Calculated properties

Task: estimate the GGA-PBEsol result for a (001) thin film of CaLaSi2 (thickness t ≈ 13 Å (ordered-cell indices), Ga substitution at the outermost Si sites).
Answer: electron work function 4.1 eV

Q: What does HSE give for LiRbS2Zn in F222?
A: The a-axis lattice constant is 4.003 Å, the cell parameter along the c axis is 13.69 Å, the mass density is 3.361 g cm⁻³, the ⟨dNN⟩ is 2.623 Å and the mean separation ⟨d⟩ between zinc and its 4 closest neighbors is 2.399 Å.

Q: What does r²SCAN-L give for a neutral P vacancy (site 2 of 3) in GaAl5P3As3 in Pmm2 (24-atom cell, from the pure elements) (remark: doubtful: it includes the strain energy of another functional's geometry)?
A: The energy of formation is 4.4 eV.

Task: estimate the HISS result for an Y atom occupying a Sn lattice site (Y(Sn)) in Au5Sn in R32 (1-in-4 replacement).
Answer: electronic DOS in a window of about ±0.4 eV centered on the Fermi energy 0.242 states/eV per atom